formula, symmetry, case, theory, remark, result
dissociation step Al(N(CH3)2)I2_ads → Al(N(CH3)2)I_ads + I_ads at the Al-terminated (110) facet of Al3Ti, -, -, harmonic transition-state theory on rev-vdW-DF2, this method missed its lab check on barriers, "log10(k_f/s⁻¹) at 200 °C 11.7; log10(k_f/s⁻¹) at 300 °C 11.8; log10(k_f/s⁻¹) at 400 °C 11.9; log₁₀(k_−1/s⁻¹), reverse step, per site with θ = 1 for each reacting adsorbate, T = 300 °C 11.7; log10 of the reactive sticking probability at 300 °C 0.0"
tantalum-doped SnO2 (space group P42/mnm) with 4.17% of the tin substituted (1.1×10²¹ dopant atoms/cm³), -, "periodically repeated neutral dopants, lattice constants fixed at the undoped r2SCAN values, no SOC", HSE06 on r2SCAN geometries, this method missed its lab check, theoretical dopant-induced band-gap change ΔE_g between host-derived band edges 0.011 eV
isolated neutral Cu–Sr diatomic system, -, lowest of the calculated electronic states, scalar-relativistic r2SCAN, -, HOMO energy at 1.2 Å -2.67 eV; HOMO energy at 1.3 Å -2.65 eV; HOMO energy at 1.4 Å -2.60 eV; HOMO energy at 1.5 Å -2.53 eV; HOMO energy at 1.6 Å -2.43 eV; HOMO energy at 1.8 Å -2.99 eV
amorphous Si4O5N2 with one added Zn atom, -, averaged over cells with only the lowest-energy site of each counted, PBEsol on r2SCAN geometries, not checked against measurements; a learned potential made the glass; charge or spin leaves the guest in some cells, double donor level (2+/+) above E_v 1.22 eV; donor level (+/0) above E_v 1.33 eV
"TiN(111), with a full layer of O in the places of the next N, and H on one O in three", -, "reaction OH* + AcOH → OAc* + H2O (AcOH = acetic acid), 0.93 nm² cell, gas at 10 Pa", transition-state theory on r2SCAN+rVV10, this method missed its lab check on sticking probabilities; a lower path may exist; the saddle may be that of another motion, "log10 of the net rate per site in s⁻¹ at 150 °C, ignoring competing reactions -20.4; log10 of the net rate per site in s⁻¹ at 250 °C, ignoring competing reactions -16.6; log10 of the net rate per site in s⁻¹ at 350 °C, ignoring competing reactions -14.1; log10 of the net rate per site in s⁻¹ at 450 °C, ignoring competing reactions -12.2"
4H-SiC, -, "boron–carbon complex (B_Si–C_Si), 4H polytype, charge +1, C1 symmetry, local vibrational mode: the 2nd highest of 5 found about its light atoms, mostly of atoms other than the defect's C and B, in a phonon gap", RPBE at r2SCAN's lattice, "its lab check passed, but had no case like this; the structure may be metastable in r2SCAN; the structure changed as it relaxed; further local modes may be missing", harmonic vibrational wavenumber 705 cm-1
hexagonal LaIr5, "P6/mmm, hexagonal", r²SCAN geometry, r2SCAN meta-GGA, -, areal ballistic conductance for transport normal to the (0001) plane 1.13 ×10¹⁵ S/m²; areal ballistic conductance for transport normal to the (10-10) plane 0.823 ×10¹⁵ S/m²; areal ballistic conductance for transport normal to the (11-20) plane 0.845 ×10¹⁵ S/m²; areal ballistic conductance for transport normal to the (10-11) plane 1.07 ×10¹⁵ S/m²
Ti on free-standing pristine 1L 1H-WSe2 under +6% biaxial strain (tensile), -, relaxed adsorption geometry, r2SCAN+rVV10, this method missed its lab check, out-of-plane distance from the centre plane of the sheet 2.99 angstrom
"SiO2(101) (α-cristobalite, single SiOH: 4.9 nm⁻²)", -, "surface O atom (bonded to Si, and to Si of the adsorbate; 0.3 Å below the adsorbate-free surface's top heavy atom) beside the adsorbed product of the step O-SiMe3* + H2O2 → O-SiMe2(OMe)* + H2O (earlier: SiMe3(NMe2) binds at O-H and loses NMe2 as HNMe2), 0.61 nm⁻² coverage", r2SCAN on r2SCAN+rVV10 geometries, the product may have lower forms, "ground-state partial charge on O from Bader analysis -1.64 e; Bader charge on O in the core-hole state, including the charge of the hole -0.92 e"
amorphous InGaZnO4 cooled from the melt at 270 K/ps, -, "O atom (bonded to 2 In and 2 Zn; 3.82 Å from the defect) at interstitial H (charge +1; as a hydroxyl; nearest metals Ga at 2.5 Å, In at 2.7 Å, Zn at 3.0 Å, In at 3.2 Å and Ga at 3.6 Å)", HSE06 on r2SCAN geometries, such values missed their lab check; a learned potential made the glass, ¹⁷O quadrupolar coupling constant C_Q -1.30 MHz
the gas-phase reaction RuCpMe(CO)2 → RuMe(CO)2 + Cp, -, -, a collision-limit estimate on CCSD(T)//PBE0-D3(BJ), not checked against measurements, log10 of an upper bound on the high-pressure rate constant in s⁻¹ at 200 °C -27.6; log10 of an upper bound on the high-pressure rate constant in s⁻¹ at 300 °C -19.1; log10 of an upper bound on the high-pressure rate constant in s⁻¹ at 400 °C -13.1
bare Ru(0001), -, "reaction Ru(cymene)(chd) → C16H21Ru* + H* (by C-H scission; Ru(cymene)(chd) = (1,3-cyclohexadiene)(p-cymene)ruthenium) at a full inhibitor layer of acetic acid (bound by AcOH → C2H3O2* + ½ H2; 7.6 per nm²), 1.57 nm² cell, gas at 10 Pa", transition-state theory on r2SCAN+rVV10, "not checked against measurements; from a constrained structure, not a true saddle; the final products' energy is unknown; the inhibitors move aside, over an unknown barrier; with estimated vibrations", "log10 of the net rate per site in s⁻¹ at 150 °C, ignoring competing reactions -47.1; log10 of the net rate per site in s⁻¹ at 250 °C, ignoring competing reactions -38.6; log10 of the net rate per site in s⁻¹ at 350 °C, ignoring competing reactions -32.9"
diamond-cubic Ge, "Fd-3m, cubic", "fluorine–oxygen complex (F_i–O_i), at the measured lattice, charge -1, atom: O with 2 Ge at 1.79 to 1.80 Å, part of the defect", r2SCAN ΔSCF, such values missed their lab check; one k-point can split like atoms by about 0.3 eV, O 1s BE shift referenced to the O_i defect with charge 0 -0.33 eV; O 1s initial-state CLS vs. O_i (q = 0) -0.34 eV; final-state relaxation contribution to the O 1s BE shift (reference: O interstitial at charge 0) 0.01 eV
YAG (Y3Al5O12), -, interstitial tantalum (Ta_i), r2SCAN meta-GGA, this charge state isn't settled, Bader charge on Ta for defect charge state q = +1 0.90 e
gas-phase ion-pair formation e⁻ + PO(OMe)2 → PO(OMe)⁻ + OCH3⁺ (rearranged) + e⁻, -, -, ωB97M-V//ωB97X-D3(BJ), not checked against measurements, "E_th (thermochemical, 0 K) 8.69 eV"
gaseous AsCl2(NEtMe), -, name: dichloro(ethylmethylamino)arsine, binary-encounter-Bethe (BEB) theory on Hartree-Fock orbitals with an ωB97M-V threshold, not checked against measurements, total electron-impact ionization cross section Q_ion(70 eV) 19.4 Å²; total electron-impact ionization cross section Q_ion(100 eV) 18.8 Å²; total electron-impact ionization cross section Q_ion(200 eV) 14.8 Å²; total electron-impact ionization cross section Q_ion(500 eV) 8.54 Å²; total electron-impact ionization cross section Q_ion(1000 eV) 5.15 Å²
anatase TiO2, I41/amd, "vanadium (V, which isn't a vacancy) on Ti's site", r2SCAN with HSE06 band edges, this method missed its lab check, maximum stable charge state 1 e; lower end of the stable charge-state range -1 e
Ga-Zn-O in the amorphous phase (Ga:Zn at. ratio 1:1), -, "Ga atom (bonded to 5 O; 3.44 Å from the defect) at an O vacancy holding one H (charge -1; as H on metal; the missing O was bonded to 3 Ga; nearest metals Ga at 1.8 Å, Ga at 1.9 Å, Ga at 2.3 Å, Zn at 3.1 Å and Zn at 3.2 Å)", LAK on r2SCAN geometries, "such values missed their lab check; a learned potential made the glass; metals trap two of the electrons, and in HSE06 such forms are almost never as stable as charge +1", C_Q(⁷¹Ga) 15.0 MHz
near-interface Si dangling bond with three C neighbours in SiO2 on the polar 4H-SiC surfaces, -, "0.8 Å into the 4H-SiC from interface 1, the Si face, (0001), of 4H-SiC against SiO2, total charge 0, reaction: Si-H + NH3 → Si-NH2 + H2", r2SCAN meta-GGA, one path at one site in one model; the bonds that change differ from those named; a higher saddle may be missing; not checked against measurements, relative energy of the transition structure (zero: neutral passivated defect alone + gaseous NH3) 2.11 eV
RuO4 adsorbed on bare bixbyite In2O3(111), -, "coverage 0.56 per nm², intact", HSE06-D3//r2SCAN+rVV10, "not checked against measurements; the gap nearly closes, so it's sensitive to the cell and method", adsorption energy E_ads (negative = exothermic) -1.03 eV
cubic Ta, "Im-3m, cubic", Co solute, PBEsol on r2SCAN geometries, the same calculation in r2SCAN missed its lab check on differences between solutes, "activation energy for vacancy-mediated diffusion at equilibrium, referenced to the most stable site 4.46 eV"
the gas-phase dissociative ionization e⁻ + iPr → CMe2 + H⁺ + 2 e⁻, -, parent molecule: isopropyl radical, ωB97M-V//ωB97X-D3(BJ), not checked against measurements; a ground state's spin is unsure, "E_th (thermochemical, 0 K) 17.75 eV"
pristine iridium (111) substrate, -, "Cl atom (bonded to Mo, and to Ir of the surface; Cl-Mo 2.42 Å, Cl-surface Ir 2.44 Å) of intact adsorbed MoO2Cl2, 0.98 nm⁻² coverage", r2SCAN+rVV10, "partly dissociated, with a bond stretched by over 18%; at best metastable, as a reacted form is lower", vertical distance above the highest heavy atom of the adsorbate-free surface 2.5 angstrom
bare Si(100) slab with p(2×2) dimer buckling, -, "surface Si atom (bonded to 3 Si, and to Cl of the adsorbate; 0.4 Å below the adsorbate-free surface's top heavy atom) beside intact adsorbed Si2Cl6, 0.85 nm⁻² coverage", r2SCAN ΔSCF on r2SCAN+rVV10 geometries, "its lab check passed, but had no case like this; at best metastable, as a reacted form is lower", "Si 2p3/2 binding energy (referenced to the vacuum level of the adsorbate-free surface, calibrated to one measured line) 105.25 eV; Si 2p3/2 chemical shift referenced to the substrate's own Si 2p3/2 line 1.01 eV; Si 2p3/2 core-level shift excluding final-state screening, relative to the same line of the substrate 0.91 eV; screening component of the substrate-referenced silicon 2p3/2 binding-energy shift 0.10 eV"
ion-pair production in the gas phase (e + CoBr3 → CoBr2⁺ + Br⁻ + e), -, -, PBE0-D3(BJ)//ωB97X-D3(BJ), not checked against measurements; a ground state's spin is unsure, "E_th (thermochemical, 0 K) 8.18 eV"
t-phase HfO2 (space group P42/nmc) with 6.25 cation% La and 3.12 cation% W, -, "relaxed lattice parameters and positions (zero stress), one Hf29La2WO64 SQS, no configurational averaging", DFT-LDA, "not checked against measurements; the tetragonal cell is distorted, and is tetragonal only on average", theoretical E_g (counting any defect levels) 2.90 eV
"cleavage of hydrogen from surface-bound CH3NH, with CH2NH and H both staying adsorbed, on C54-TiSi2(111) terminated by silicon", -, -, rev-vdW-DF2, -, TS C···H distance (bond cleavage) 1.81 angstrom; magnitude of the TS imaginary frequency with the slab atoms held fixed 672 cm-1; transition-state net Bader charge of the adsorbate -1.16 e; ZPE difference between transition state and initial state -0.17 eV
Zn/Ti co-substituted wurtzite AlN with cation-site fractions of 16.7% Zn and 16.7% Ti, -, "(0001) growth plane, -2% biaxial strain, disorder represented by a single quasi-random Al32Zn8Ti8N48 supercell", DFT-LDA, the same calculation in r2SCAN+rVV10 missed its lab check, optical dielectric constant normal to the c-axis 5.74; ε_∞ parallel to c 6.10
"vacancy-compensated Zn-doped Pca2₁ Hf0.5Zr0.5O2, Zn on 6.25% of cation sites and vacancies on 3.12% of O sites", -, "relaxed lattice parameters and positions (zero stress), one Hf15Zr15Zn2O62 SQS, no configurational averaging", r2SCAN meta-GGA, -, "direction-averaged clamped-strain static permittivity 24.0; static dielectric constant for E ∥ a (long axis), clamped cell 20.6; ε_22^S (static) 24.7; κ along the polar axis c (static, fixed strain) 26.5"
HfO2 (Pca2₁) doped with Ce at 3.12% of the cation sublattice, -, "stress-free cell, one SQS of composition Hf31CeO64, uniform +P to -P reversal, polar ↔ spacer layers", r2SCAN meta-GGA, the same calculation in r2SCAN+rVV10 missed its lab check; another path to the same state is lower; real films switch at far lower fields, "theoretical intrinsic coercivity from the steepest slope of the polarization-reversal path, forward 16.8 MV/cm; intrinsic switching field from the maximum slope of the energy path, backward 16.8 MV/cm"
reaction Ta(CH3)* + H* → Ta* + CH4* on Al-terminated Al3Ta(110), -, -, RPBE//rev-vdW-DF2, "the saddle is only one stage's, and another may be higher; a lower minimum lies just before the saddle; DFT didn't follow the whole path", barrier height from the separately adsorbed reactants 0.39 eV
the gas-phase dissociative electron attachment e⁻ + Mg(CF3)2 → Mg(CF3) + CF3⁻, -, -, r2SCAN-D4//ωB97X-D3(BJ), not checked against measurements, "E_th (thermochemical, 0 K) 0.95 eV"